Pd2OCl2 (I41/amd), (101) surface, ending in half a plane of Pd over Cl, from the bulk band edges
functional: DFT-HSE06
IP: 6.95 eV